a learned potential run on SrCaN (R3m), pair: Ca Sr finished: energy cost of the most favorable two-atom site exchange (ML potential) = -0.11 eV, energy above this structure of the most favorable alternative small-cell ordering from a machine-learned interatomic potential = -14 meV/atom
HSE06 run on AlSeCl (P21/m) finished: calculated electronic band gap = 4.20 eV
DD-r²SCANH with spin-orbit coupling run on KNa2Nb3O9 (P3c1) finished: calculated electronic band gap = 4.57 eV
PBE0 run on cotunnite-type ZrO2 finished: magnetic moment = 0.00 Bohr magnetons per atom